compound, space group, theory, result
MgSc3O, Pm-3m, revTPSS, density of states N(E) averaged over approximately EF ± 0.2 eV 0.542 states/eV per atom
In2CS, I-42d, TASK, reciprocal of the direction-averaged inverse hole effective mass 0.273 m₀